{"formula": "Pd_5 on clean RuAl(110)", "case": "energetically preferred flat adsorption geometry", "xc": "DFT-PBEsol", "r_min(Pd-Pd) within the cluster [angstrom]": 2.79, "nearest-neighbor distance to a surface Al atom [angstrom]": 2.38, "q_B(cluster) [e]": -2.73, "Hirshfeld-partitioned net spin moment on the supported cluster [μ_B]": 0.0, "adhesion energy of the cluster to the support, without cluster relaxation energy (positive = attractive) [eV]": 14.71}